Calculated properties

According to DFT-PBEsol, MgScAlO4 in R3m (+1% biaxial strain in the (0001) plane) has an energy relative to the unstrained cell of 2.020 meV/atom and a mean in-plane stress, positive in tension of 2.931 GPa.